According to DFT (PBE), Hf2BO (R-3m) has a V/N of 13.0 Å³ per atom.